DFT results

Task: estimate the harmonic transition-state theory on rev-vdW-DF2 result for the reaction Ir(CH3C(O)CC(CH3)O)(acac)* → Ir(acac)* + CH3C(O)CC(CH3)O* on Ir(211) (acac: acetylacetonate) (remark: this method missed its lab check on barriers).
Answer: log10 of the rate constant of the forward reaction in s⁻¹ at 200 °C 3.1, log10 of the rate constant of the forward reaction in s⁻¹ at 300 °C 4.6, log10 of the rate constant of the forward reaction in s⁻¹ at 400 °C 5.7 and log10 of the reverse rate constant in s⁻¹ at 300 °C, per site at unit coverages 3.1

Task: estimate the harmonic transition-state theory on optB88-vdW//rev-vdW-DF2 result for the surface reaction CH3OH* + I* ⟶ CH3O* + HI* on the Mo(321) slab (remark: the same calculation in rev-vdW-DF2 missed its lab check on barriers).
Answer: 200 °C forward rate constant per site at unit coverages, log10(k/s⁻¹) 4.8, 300 °C forward rate constant per site at unit coverages, log10(k/s⁻¹) 6.1, 400 °C forward rate constant per site at unit coverages, log10(k/s⁻¹) 7.0 and log10 of the reverse rate constant in s⁻¹ at 300 °C, per site at unit coverages 10.9

Task: estimate the harmonic transition-state theory on rev-vdW-DF2 result for the reaction CH3C(C)C(C)CH2* + O* → CH3C(C)C(C)CH* + OH* on Ru(10-11) (remark: this method missed its lab check on barriers).
Answer: 200 °C forward rate constant per site at unit coverages, log10(k/s⁻¹) -4.6, 300 °C forward rate constant per site at unit coverages, log10(k/s⁻¹) -1.5, 400 °C forward rate constant per site at unit coverages, log10(k/s⁻¹) 0.7 and log10 of the reverse rate constant in s⁻¹ at 300 °C, per site at unit coverages 3.1

Q: What does harmonic transition-state theory on r2SCAN+rVV10//rev-vdW-DF2 give for SiHOH* → OH* + SiH* on Si-terminated tetragonal MoSi2(112) (remark: the same calculation in rev-vdW-DF2 missed its lab check on barriers)?
A: The log10 of the rate constant of the forward reaction in s⁻¹ at 200 °C is 7.6, the log10 of the rate constant of the forward reaction in s⁻¹ at 300 °C is 8.5 and the log10 of the rate constant of the forward reaction in s⁻¹ at 400 °C is 9.1.

Task: estimate the harmonic transition-state theory on rev-vdW-DF2 result for the reaction Ti(N(CH3)2)2Cl2* → Ti(CH3NCH2)(N(CH3)2)Cl2* + H* on Si-terminated C54-TiSi2(111) (remark: this method missed its lab check on barriers; the barrier may be too low, as DFT didn't follow the whole path).
Answer: log10 of the rate constant of the forward reaction in s⁻¹ at 200 °C 1.5, log10 of the rate constant of the forward reaction in s⁻¹ at 300 °C 3.5, log10 of the rate constant of the forward reaction in s⁻¹ at 400 °C 4.9, log10 of the reverse rate constant in s⁻¹ at 300 °C, per site at unit coverages 6.8 and log₁₀ of the surface reaction probability per collision from the gas phase at 300 °C -3.4

Q: What does harmonic transition-state theory on RPBE//rev-vdW-DF2 give for the reaction Ni(cyclo[C(CHCH3)CHCHCHCH])* → Ni* + cyclo[C(CHCH3)CHCHCHCH]* on Al/Ni-terminated NiAl(110) precovered with 2.1 I per nm² (0.94 nm² cell) (remark: only an estimate, as no saddle converged)?
A: The log10 of the rate constant of the forward reaction in s⁻¹ at 200 °C is -8.9, the log10 of the rate constant of the forward reaction in s⁻¹ at 300 °C is -5.1, the log10 of the rate constant of the forward reaction in s⁻¹ at 400 °C is -2.5 and the log10 of the reverse rate constant in s⁻¹ at 300 °C, per site at unit coverages is 3.7.

Q: What does harmonic transition-state theory on rev-vdW-DF2 give for the reaction H2O* + Cl* → HCl* + OH* on Rh(111) precovered with 6.0 Cl per nm² (1.01 nm² cell) (remark: this method missed its lab check on clean surfaces' barriers; the barrier may be too high, as the path starts above the reactants' lowest state)?
A: The 200 °C forward rate constant per site at unit coverages, log10(k/s⁻¹) is -0.7, the 300 °C forward rate constant per site at unit coverages, log10(k/s⁻¹) is 1.8, the 400 °C forward rate constant per site at unit coverages, log10(k/s⁻¹) is 3.5 and the log10 of the reverse rate constant in s⁻¹ at 300 °C, per site at unit coverages is 12.2.

Q: What does harmonic transition-state theory on RPBE//rev-vdW-DF2 give for Ti–ligand bond breaking in Ti(CH3CH(CH3)O)(NH2)* to produce Ti(NH2)* + CH3CH(CH3)O* on the N/Ti-terminated TiN(100) slab (remark: the saddle has no imaginary mode on a rigid slab)?
A: The log10 of the rate constant of the forward reaction in s⁻¹ at 200 °C is -11.8, the log10 of the rate constant of the forward reaction in s⁻¹ at 300 °C is -7.6, the log10 of the rate constant of the forward reaction in s⁻¹ at 400 °C is -4.6 and the log10 of the reverse rate constant in s⁻¹ at 300 °C, per site at unit coverages is 6.0.